First-principles data

Compound  System  Method  Remark  Lower limit of log10 of the uptake rate on oxidized Mo over that on SiO₂ at 250 °C  Lower limit of log10 of the uptake rate on oxidized Mo over that on SiO₂ at 400 °C  log10 of the oxidized-Mo/SiO₂ uptake rate ratio, upper limit, at 250 °C  log10 of the oxidized-Mo/SiO₂ uptake rate ratio, upper limit, at 400 °C
amorphous MoO₃ (a proxy for native Mo oxide) versus amorphous SiO₂ at OH coverages of 4.1 and 4.1 nm⁻² respectively  initial uptake of MoCl5 after the inhibitor butanethiol (100 Pa; a full layer wherever it stays), precursor at 10 Pa  transition-state theory on HSE06-D3(BJ)//r²SCAN+rVV10 (no better than guessing on published processes)  r2SCAN+rVV10 missed its lab check on sticking probabilities; first steps on ideal surfaces, not a film's selectivity; one patch of a glass that a learned potential made; the limits are for a further step that takes 1 s or no time; the slab has a lower form; this approach missed its lab check on selectivity; uptake on SiO2 may be too low; uptake on oxidised Mo is rough  -17.0  -16.3  -3.9  -3.1